[r2SCAN] Au4AgLa5 [P4/mmm, #123]: ρλ product along the least favorable axis = 15.0 ×10⁻¹⁶ Ω m²